First-principles data

tetragonal O3SrTi, Sr vacancy, q = -2
functional: r²SCAN
remark: such values missed their lab check
O 1s binding energy shift relative to defect-free bulk in the initial-state approximation (single atom 2.7 Å from the defect centre): 0.07 eV
initial-state O 1s BE shift vs. the perfect crystal (avg. of 5 atoms, 2.8 Å from defect center): 0.07 eV
initial-state O 1s BE shift vs. the perfect crystal (avg. of 6 atoms, 2.9 Å from defect center): 0.07 eV
O 1s binding energy shift relative to defect-free bulk in the initial-state approximation (single atom 4.7 Å from the defect centre): -0.09 eV
O 1s binding energy shift relative to defect-free bulk in the initial-state approximation (single atom 4.8 Å from the defect centre): -0.09 eV

gaseous RuCp(CO)⁺, singlet, cation of: carbonyl(cyclopentadienyl)ruthenium
functional: ωB97X-D3(BJ)
Hirshfeld charge of the ruthenium atom: 0.52 e
net Hirshfeld charge on the C₅H₅ ligand: 0.38 e
charge on the carbonyl ligand from Hirshfeld population analysis: 0.10 e

Si–C bond hydrolysis of the low-k SiCOH model cluster SiF3-CH3 in liquid water, associative pathway in pure water, 3 extra explicit H2O
functional: LC-ωPBE-D3(BJ)/SMD//B3LYP-D4
remark: this method missed its lab check; the change with temperature is unreliable
base-10 logarithm of the per-bond Eyring rate (s⁻¹) in neat water at 80 °C: -10.6
base-10 logarithm of the per-bond Eyring rate (s⁻¹) in neat water at 160 °C: -7.8

Si(100)-(2×1), with one Cl on each dimer atom, reaction Mo(CO)6 → Mo(CO)5* + CO, 1.18 nm² cell
functional: rev-vdW-DF2//r2SCAN+rVV10
remark: r2SCAN+rVV10 missed its lab check on barriers
reaction barrier from the adsorbed state: 1.55 eV
ETS − E(separated reactants): 1.28 eV

gas-phase reaction ZrI4 + HF → ZrFI3 + HI
functional: PBE0-D3(BJ)
remark: not checked against measurements
reaction enthalpy at 298 K: -22.4 kJ mol⁻¹
reaction entropy change at 298 K, 1 bar: 24 J/(mol K)

gas-phase reaction [BMe2(OiPr)]2 → 2 BMe2(OiPr)
functional: ωB97M-V//PBE0-D3(BJ)
remark: not checked against measurements; the dimer is a loose pair
reaction enthalpy for dissociation at 298 K: 19.2 kJ mol⁻¹
reaction Gibbs free energy at 298 K and 1 bar: -35 kJ mol⁻¹
reaction Gibbs free energy at 500 K and 1 bar: -75 kJ mol⁻¹
reaction Gibbs free energy at 700 K and 1 bar: -116 kJ mol⁻¹

HfCl4 adsorbed on the hydroxylated bixbyite Y2O3 (111) surface (3.1 bridging OH nm⁻²), molecular adsorption, coverage 0.52 nm⁻²
functional: ωB97M-V//r2SCAN+rVV10
remark: not checked against measurements; at best metastable, as a reacted form is lower in r2SCAN+rVV10; a bond of the surface opens
ΔE_ads (negative means binding): -3.76 eV

Hf2Ga in I4/mcm, r2SCAN structure
functional: LAK + Boltzmann transport with a constant mean free path
remark: not checked against measurements
three-axis average of the transverse orbital MR at a field-mean free path product of 100 T nm: 1.8 %
three-axis average of the transverse orbital MR at a field-mean free path product of 1000 T nm: 36 %
longitudinal orbital magnetoresistance Δρ/ρ at Bℓ = 100 T nm, averaged over three axes: 0.85 %
longitudinal orbital magnetoresistance Δρ/ρ at Bℓ = 1000 T nm, averaged over three axes: 16 %

NiSi in Pnma, vacancy-mediated migration of Co, Ni sublattice, paired with V_Ni, lattice parameters b < a < c, rich limits at the elemental references or the onset of spontaneous vacancy formation, other compounds not considered
functional: optB86b-vdW on r2SCAN geometries
remark: the same calculation in r2SCAN missed its lab check; diffusion in real samples may be far faster
diffusion activation energy at the equilibrium vacancy concentration under Ni-rich conditions: 4.44 eV
diffusion activation energy at the equilibrium vacancy concentration under Si-rich conditions: 3.46 eV

alpha-quartz O2Si, Hf–vacancy complex (Hf_Si–V_O), charge +1, spin 1/2, about C1 symmetry, nucleus: O with 1 Si at 1.63 Å and 1 Hf at 1.88 Å, 4.57 Å from the atom with the most spin
functional: HSE06
remark: this charge is never the stable one
¹⁷O isotropic hyperfine coupling constant: -3.74 MHz
¹⁷O dipolar hyperfine coupling T (A∥ = a_iso + 2T): -2.53 MHz
nuclear quadrupole coupling constant of ¹⁷O: -2.90 MHz
quadrupolar asymmetry parameter ηQ: 0.37
Voronoi spin population of the atom: 0.015 electrons
site-projected net spin of s character (PAW sphere): 0.001 electrons

O-site vacancy in amorphous quaternary In–Ga–Zn–O, In:Ga:Zn = 1:3:6, 154-atom model no. 2, EF = E_CBM, chemical potential from ½O2
functional: HSE06
remark: a learned potential made the glass; not checked against measurements
formation energy of the most favorable site in the 0 charge state: 2.63 eV

β-Si3N4(0001) with 6.0 surface NH2 and 6.0 surface NH species per square nanometre, reaction N-SiHCl2* + NH3 → N-SiHCl(NH2)* + HCl (co-reactant's ligand exchange; following N-H* + SiHCl3 → N-SiHCl2* + HCl; the grafted Si is bonded to one NH of the surface), 1.50 nm² surface cell
functional: transition-state theory on r2SCAN+rVV10
remark: this method missed its lab check on barriers; the products lie above the transition state
lg(k/s⁻¹), adsorbed state → TS, at 300 °C: 11.5
lg(k/s⁻¹), adsorbed state → TS, at 400 °C: 11.9

first intermediate in the aqueous cleavage of the Si-N bond of SiF3-NHSiH3 (a cluster model of silicon nitride) by OH⁻ with N(CH3)4⁺, 3 further explicit waters, etchant at 1 mol/L, its parts already together, associative path; at this point: adduct
functional: B3LYP-D4/C-PCM
Si-N bond distance (bond to the leaving group): 1.728 angstrom
length of the new Si-O bond: 1.672 angstrom
angle of the new bond relative to the bond to the leaving group: 125 °

amorphous HfO2 with 6.7 OH groups/nm², O atom (bonded to H and C; donating an H bond to O) of intact adsorbed acetylacetone (enol), surface coverage 0.84 nm⁻²
functional: r2SCAN ΔSCF on r2SCAN+rVV10 geometries
remark: its lab check passed, but had no case like this; one small patch, and a learned potential made the glass
O 1s BE (vs. E_vac of the adsorbate-free surface, one-point calibration to experiment): 538.58 eV
O 1s relative binding energy (substrate line set to zero): 4.23 eV
O 1s XPS shift due to initial-state effects, measured from the substrate's own peak: 2.94 eV
final-state contribution to the O 1s core-level shift relative to the substrate peak: 1.29 eV

SiTi in Pnma, freestanding NW (wire axis ∥ [001], D = 0.48 nm), 6 atoms per unit cell, composition Ti3Si3, T = 300 K, transport along the wire axis
functional: RPBE on rescaled r2SCAN geometries
remark: not checked against measurements; partly reconstructed from the ideal cut; functionals differ widely on its moments; very sensitive to the Fermi level
ballistic Landauer conductance: 1.15 G₀
conductance per unit cross-section in the ballistic limit: 0.493 ×10¹⁵ S/m²
specific ballistic conductance (G/A) divided by its bulk value: 2.10
electrical conductivity normalized to the bulk value for the same constant relaxation time: 2.36
relative contribution of the majority spin channel to the total ballistic conductance: 46 %

reaction MoOCl4(g) + 2 H2(g) → Mo(s) + 1/2 O2(g) + 4 HCl(g)
functional: r2SCAN+rVV10//rev-vdW-DF2
remark: this method missed its lab check, putting depositions too far uphill
electronic energy of reaction: 3.17 eV
ΔG_rxn (200 °C, each gas at 1 bar): 2.09 eV
ΔG_rxn (300 °C, each gas at 1 bar): 1.86 eV
ΔG_rxn (400 °C, each gas at 1 bar): 1.64 eV